Calculated properties

Ru2AsSe in Pmm2
functional: PBEsol
remark: doubtful: it includes the strain energy of another functional's geometry
ΔE$_{f}$: 0.09 eV atom⁻¹

MnCoB in Fmmm, No. 69
functional: revPBE
remark: doubtful: it includes the strain energy of another functional's geometry
ΔE$_{f}$: -0.30 eV atom⁻¹

Na$_{3}$SrYSe$_{4}$ in P-43m, No. 215
functional: r2SCAN
ΔE$_{f}$: -1.49 eV atom⁻¹

Co$_{3}$SeSn$_{2}$S in R3m, No. 160
functional: PBEsol
ΔE$_{f}$: -0.37 eV atom⁻¹

SnCr$_{3}$O$_{7}$ in P2$_{1}$/m, No. 11
functional: PBE+U
ΔE$_{f}$: -1.96 eV atom⁻¹

InGaAsSb in Pmm2, No. 25
functional: PBE
remark: doubtful: it includes the strain energy of another functional's geometry
ΔE$_{f}$: -0.18 eV atom⁻¹

WMoS4 in P-3m1
functional: PET-OMat-S (machine-learned potential)
remark: doubtful: it includes the strain energy of another functional's geometry
ΔE$_{f}$: -0.84 eV atom⁻¹

RuCo in R-3m, No. 166
functional: PBEsol
remark: doubtful: it includes the strain energy of another functional's geometry
ΔE$_{f}$: 0.21 eV atom⁻¹

Hf$_{2}$CoNi$_{3}$Si$_{4}$ in C222, No. 21
functional: PET-OMat-S (machine-learned potential)
ΔE$_{f}$: -0.74 eV atom⁻¹

HfZrCN in P1
functional: PBE
ΔE$_{f}$: -1.21 eV atom⁻¹

MgNbOs2C4 in P4mm
functional: PBE
ΔE$_{f}$: 0.45 eV atom⁻¹

CoNi7Ge4Si4 in Pm
functional: r2SCAN
ΔE$_{f}$: -0.36 eV atom⁻¹